At the GGA-PBE level, SrPbTiSnO6 in I-4m2 shows an atomic volume of 13.2 Å³ per atom. At the PBE+U level, Ba2Sc2NiO6 in I4mm shows a lattice parameter a of 4.028 angstrom and a unit-cell edge length c of 21.35 angstrom. According to HSE, In2Ge2O5 in No. 164 has a calculated E_g (direct) of 1.229 eV. At the PBE+D3(BJ) level, WTaSe4 in No. 59 (uniaxial ε_[001] = +2%, ε_⊥ = 0) shows an average nearest-neighbour interatomic distance of 2.560 angstrom, a distance from selenium to the closest atom in its first coordination shell of 2.553 angstrom and a longest Se bond length in the first coordination shell of 2.607 angstrom. At the SevenNet-l3i5 (machine-learned potential) level, AlInO3 in No. 155 (remark: without LO-TO splitting) shows an ω_max(Γ) of 672 cm-1. According to rev-vdW-DF2, Tl2Co3CrSe4 in No. 115 (under +2.4% shear between [110] and [001]) (remark: doubtful) has a D(E) averaged from about 0.2 eV below to about 0.2 eV above E_F of 0.517 states/eV per atom, a spin polarisation near the Fermi level of 40.46 %, a largest on-site spin moment of 2.591 Bohr magnetons, an E(ε) − E(0) of 0.606 meV/atom and a shear stress τ of 0.400 GPa. At the LDA level, Zn3O2S in No. 44 (12 GPa) (remark: doubtful) shows a m_h* (harmonic average over directions) of 0.446 m0. At the GGA-PBE level, Pt3ReS6Se2 in No. 10 shows a magnetic moment per atom of 0.12 μB per atom. According to r²SCAN+rVV10, Al2AgCo in No. 123 (in the unit cell of CoCuAl2) has a D(E) averaged from about 0.2 eV below to about 0.2 eV above E_F of 0.229 states/eV per atom, a mean magnitude of the group velocity on the Fermi surface of 8.914 10⁵ m/s, a spin polarisation near the Fermi level of 8.93 % and a largest on-site spin moment of 0.746 Bohr magnetons. According to LDA, ordered In0.5Al0.5P0.5Sb0.5 in No. 160 ((0001) biaxial strain, ε = +1%) has an atomic volume of 26.8 Å³ per atom. According to PET-OMat-S (machine-learned potential), Zn3Cd3MgSe7 in No. 160 ((0001) biaxial strain, ε = +1.5%) has an E(ε) − E(0) of 3.344 meV/atom and a mean in-plane stress σ_∥ (positive = tensile) of 1.298 GPa. At the GGA-PBEsol level, Ga2NP in No. 156 ((0001) biaxial strain, ε = -3%) shows an E(ε) − E(0) of 20.76 meV/atom and a mean in-plane stress σ_∥ (positive = tensile) of -7.501 GPa. According to GGA-PBEsol, SnHfO4 in No. 14 (ε_[001] = +3%, uniaxial) (remark: without LO-TO splitting) has an ω_max(Γ) of 755 cm-1. At the LDA level, ordered WS0.5SeTe0.5 in No. 156 (P3m1 ordering, 10% unlike pairs) (remark: doubtful: it includes the strain energy of another functional's geometry) shows a configurational energy relative to the ordered P3m1 structure containing 0% unlike pairs of 4.768 meV/atom. According to MACE-MPA-0 (machine-learned potential), Fe2Co3Ni3 in P4mm (+0.5% uniaxial strain along [001]) has an E(ε) − E(0) of 0.112 meV/atom and an applied uniaxial stress (σ > 0 for tension) of 0.657 GPa. At the HSE level, a 2D form of hafnium diselenide (HfSe2) shows an ionization potential (IP) of 6.11 eV.